We ran DFT (PBE) on orthorhombic intermetallic TiCoCu2 (space group No. 47) and found that its magnetic moment per atom is 0.10 Bohr magnetons per atom.
We ran PBEsol+U on KBiZr2O6 (space group C2/m) and found that its harmonic mean of the directional hole effective masses is 0.694 m_0.
When La2FeAlO6 (space group P4/mmm) is calculated with RPBE (remark: doubtful), the maximum site-projected spin moment is 2.177 μ_B.
We ran r2SCAN meta-GGA on trigonal HgSiN2 (space group No. 156) (+2.4% (11-20) biaxial strain) and found that its average volume per atom is 12.7 Å^3/atom.
When trigonal Sn3S4Se2 (space group No. 156) is calculated with DFT-LDA, the harmonic mean of the directional hole effective masses is 0.671 m_0.
We ran SCAN on rhombohedral Zr3SiO8 (space group No. 166) and found that its average volume per atom is 10.4 Å^3/atom.
When GaAl2PAs2 (space group I-4m2) (+3% biaxial strain in the (001) plane) is calculated with r2SCAN meta-GGA (remark: without LO-TO splitting), the top zone-centre optical mode is 402 1/cm.
We ran PET-OMat-S (machine-learned potential) on Li8NbO6 (space group R-3) and found that its C44 is 63.55 GPa, its VRH Poisson's ratio is 0.317, its longitudinal sound speed in the polycrystalline material is 7.110 km s⁻¹, its polycrystalline transverse sound velocity is 3.679 km s⁻¹ and its elastic-constant Debye temperature TD is 591.7 K.
We ran DFT-LDA on monoclinic ordered In0.25Ga0.375Al0.375N (space group No. 6) (-0.5% (100) biaxial strain) and found that its harmonic mean of the directional hole effective masses is 0.557 m_0.
When tetragonal ordered InP0.8As0.2 (space group No. 82) (pressure: 4 GPa) is calculated with DFT (PBE), the average volume per atom is 25.3 Å^3/atom.
We ran SevenNet-0 (machine-learned potential) on ScYAl2O6 (space group R3) and found that its bulk modulus B is 173 GPa.
When rhombohedral zirconium tantalum carbide ZrTa6C7 (space group No. 166) (pressure: 16 GPa) is calculated with PET-OMAD-S (machine-learned potential), the average volume per atom is 10.6 Å^3/atom.